[PBEsol] D03 Fe3Ga [No. 225], silicon substituting for iron (Si_Fe) (next to 8 Fe), dopant: Si, 16.7%: unit-cell edge length a = 5.588 angstrom, ⟨dNN⟩ (dopant site, 8-fold coordination) = 2.406 angstrom, per-atom volume change ΔV/V0 = -4.082 %
[HSE06] Rb2AgAsS4 [No. 2], phosphorus substituting for sulfur (P_S) (site 3 of 4), 1/16 substitution: unit-cell edge length a = 6.866 angstrom, cell length b = 7.067 angstrom, unit-cell edge length c = 11.31 angstrom, ⟨dNN⟩ (dopant site, 2-fold coordination) = 2.353 angstrom, per-atom volume change ΔV/V0 = 0.288 %
[r2SCAN] Hf3Mn2Ag [P4/mmm]: unit-cell edge length a = 3.154 angstrom, unit-cell edge length c = 10.20 angstrom
[r2SCAN] trirutile nickel tantalate, lead substituting for nickel (Pb_Ni), 1/4 substitution: unit-cell edge length a = 4.800 angstrom, unit-cell edge length c = 9.269 angstrom, ⟨dNN⟩ (dopant site, 6-fold coordination) = 2.353 angstrom, per-atom volume change ΔV/V0 = 5.161 %